Simulation summary

Calculations on Rb₂NbI₂Cl₄ (Fmmm, no. 69) with r2SCAN+rVV10 yield a maximum sphere-projected spin moment of 0.61 μ_B.
With r2SCAN+U, we obtain for ZnNiVO4 (C2221) a maximum sphere-projected spin moment of 1.67 μ_B and an E(best non-AM order) − E(best AM order) of -1.0 meV per magnetic atom.
Calculations on Zn₄Mn₅Te₃O₁₈ (C2/c, no. 15) with r2SCAN+U yield a maximum sphere-projected spin moment of 4.11 μ_B and an E(best non-AM order) − E(best AM order) of -1.6 meV per magnetic atom.
With r2SCAN+U, we obtain for magnesium zinc vanadium oxide (Mg₁₄ZnVO₁₆) (Pmmm, no. 47) a maximum sphere-projected spin moment of 2.19 μ_B.
Calculations on magnesium iron germanide (MgFe₆Ge₄) (R3̄m, no. 166) with r²SCAN yield a maximum sphere-projected spin moment of 2.66 μ_B and an E(best non-AM order) − E(best AM order) of -299 meV per magnetic atom.
Calculations on V₂Fe₄GeSi (P4/mmm, no. 123) with r²SCAN yield a maximum sphere-projected spin moment of 1.64 μ_B and an E(best non-AM order) − E(best AM order) of -78 meV per magnetic atom.
Calculations on lanthanum zinc sulfide (La₄Zn₂S) (C2/m, no. 12) with r²SCAN yield a maximum sphere-projected spin moment of 0.16 μ_B.
Calculations on hafnium manganese phosphide (Hf₃Mn₄P₄) (Immm, no. 71) with r²SCAN yield a maximum sphere-projected spin moment of 2.51 μ_B, a splitting between spin-up and spin-down bands averaged over the top 1 eV of filled states of 0.080 eV, an average spin splitting within 1 eV above the conduction band minimum of 0.093 eV and an E(best non-AM order) − E(best AM order) of 10 meV per magnetic atom.
Calculations on sodium lithium neptunium selenide (Na₃LiNp₂Se₆) (C2/m, no. 12) with r2SCAN+rVV10 yield a maximum sphere-projected spin moment of 3.04 μ_B.
Calculations on RaCoF4 (P21) with r2SCAN+U yield a maximum sphere-projected spin moment of 2.60 μ_B and an E(best non-AM order) − E(best AM order) of -11 meV per magnetic atom.
Calculations on NbCoRu (P63/mmc) with r²SCAN yield a maximum sphere-projected spin moment of 0.65 μ_B.
With r²SCAN, we obtain for the Fe-Zn compound Fe₂Zn₅ (P4/mbm, no. 127) a maximum sphere-projected spin moment of 2.57 μ_B, a splitting between spin-up and spin-down bands averaged over the top 1 eV of filled states of 0.058 eV, an average spin splitting within 1 eV above the conduction band minimum of 0.071 eV and an E(best non-AM order) − E(best AM order) of 3.6 meV per magnetic atom.
With r²SCAN, we obtain for rubidium cobalt vanadium selenide (RbCoVSe₃) (P2₁/m, no. 11) a maximum sphere-projected spin moment of 2.04 μ_B.
With r²SCAN, we obtain for Mn2Rh9Cu (P4/mmm) a maximum sphere-projected spin moment of 3.67 μ_B.
With r2SCAN+rVV10, we obtain for Sr3Ce2UP6 (C2/m) a maximum sphere-projected spin moment of 1.47 μ_B.
With r2SCAN+rVV10, we obtain for KGdTeSe (R3m, no. 160) a maximum sphere-projected spin moment of 7.00 μ_B.